Computed values

| Compound | Symmetry | System | Method | Remark | Result |
|---|---|---|---|---|---|
| ordered MnGa₀.₂₅Al₀.₇₅ | Pmmm | FM state | DFT (r2SCAN) | - | density of states within about 0.4 eV of the Fermi level 0.508 states/eV per atom; spin polarisation near the Fermi level -37.00 %; largest spin moment on one atom 2.921 μB |
| FeInIr₂ | P4/mmm | ordered P4/mmm structure with 33% unlike-atom pairs | r2SCAN-L | - | density of states within about 0.4 eV of the Fermi level 0.758 states/eV per atom; spin polarisation near the Fermi level 3.55 %; largest spin moment on one atom 2.928 μB |
| As₆Cu₄N₁₂O | I-43m | - | DFT (r2SCAN) | doubtful: the average over energy may be far from the value at the Fermi level itself, and can even change the other way | density of states within about 0.4 eV of the Fermi level 0.476 states/eV per atom; spin polarisation near the Fermi level -63.53 % |
| Mg3Pb4S7 | R-3m | at 6 GPa | MGGAC | - | density of states within about 0.4 eV of the Fermi level 0.047 states/eV per atom |
| Hf3NbO8 | Cmmm | +3% uniaxial strain along [010] | optPBE-vdW | - | density of states within about 0.4 eV of the Fermi level 0.410 states/eV per atom |
| Ge₃Hf₂SiV₆ | C2 | lattice fixed to that of Hf₂Ta₆SiGe₃ | DFT-PBEsol | - | density of states within about 0.4 eV of the Fermi level 1.040 states/eV per atom |
| 4Hc-Se₂Ta | - | - | r2SCAN+D3(BJ) | - | density of states within about 0.4 eV of the Fermi level 0.635 states/eV per atom |
| PdSeTe | P-3m1 | - | vdW-DF-cx | - | density of states within about 0.4 eV of the Fermi level 0.463 states/eV per atom |
| Al₂In₄N₃P₃ | P3m1 | - | LAK | - | density of states within about 0.4 eV of the Fermi level 0.059 states/eV per atom |
| Sb6SeS5 | P1 | - | rev-vdW-DF2 | - | density of states within about 0.4 eV of the Fermi level 0.162 states/eV per atom |
| Mg₅NbO₆ | C2/m | - | rVV10+U+SOC | doubtful: a missing or small moment may come from starting with too little spin, or none | density of states within about 0.4 eV of the Fermi level 0.569 states/eV per atom |
| HfN₄VZr₂ | C2 | FM state | HISS | - | density of states within about 0.4 eV of the Fermi level 0.193 states/eV per atom; spin polarisation near the Fermi level -7.02 %; largest spin moment on one atom 2.250 μB |
| Bi₂FeIrO₈ | Cmmm | - | DFT-PBEsol | - | density of states within about 0.4 eV of the Fermi level 0.618 states/eV per atom; spin polarisation near the Fermi level -18.94 %; largest spin moment on one atom 2.890 μB |
| GeMn₂Pd₄Si | Amm2 | FM state | DFT-PBEsol | - | density of states within about 0.4 eV of the Fermi level 0.442 states/eV per atom; spin polarisation near the Fermi level -23.61 %; largest spin moment on one atom 3.799 μB |
| In2AsP | Imma | - | DFT (r2SCAN) | - | density of states within about 0.4 eV of the Fermi level 0.437 states/eV per atom; energy relative to the P4/nmm order 1.259 meV/atom |
| CaO₈SrTi₄ | Amm2 | - | DFT (r2SCAN) | - | density of states within about 0.4 eV of the Fermi level 0.414 states/eV per atom |
| CrNi₉Sc₂ | P4/mmm | lattice fixed to that of Sc₂CrPt₉ | DFT (r2SCAN) | - | density of states within about 0.4 eV of the Fermi level 1.081 states/eV per atom; spin polarisation near the Fermi level -20.79 %; largest spin moment on one atom 3.481 μB |
| Au₅Co₂Si | Pbam | - | HISS | - | density of states within about 0.4 eV of the Fermi level 0.267 states/eV per atom; spin polarisation near the Fermi level -16.07 %; largest spin moment on one atom 1.869 μB |
| C₂Ge₅Pb₃Si₄ | R3m | lattice fixed to that of Sn₃Si₄C₂Ge₅ | DFT (r2SCAN) | - | density of states within about 0.4 eV of the Fermi level 0.166 states/eV per atom |
| Ag₂Ge₃HgYb₃ | Ima2 | - | hybrid DFT (HSE06) | - | density of states within about 0.4 eV of the Fermi level 0.547 states/eV per atom |
| Nb₂O₇Sc₂ | Fd-3m | - | AM05+U | - | density of states within about 0.4 eV of the Fermi level 0.378 states/eV per atom |
| B₄CrLu | Cmmm | lattice fixed to that of ScCrB₄ | OFR2 | - | density of states within about 0.4 eV of the Fermi level 0.216 states/eV per atom |
| S₆Se₄Sn₃V₂ | P3m1 | uniaxial [11-20] strain of +1% | r2SCAN+D3(BJ) | doubtful: the cells may differ in a second way, such as a distortion that only some of them made, so their differences needn't come from the stated change | density of states within about 0.4 eV of the Fermi level 0.275 states/eV per atom |
| Cd₂Cl₁₂KRbRu₂ | C2 | - | DFT-PBEsol | - | density of states within about 0.4 eV of the Fermi level 0.506 states/eV per atom; spin polarisation near the Fermi level -64.58 %; largest spin moment on one atom 0.754 μB |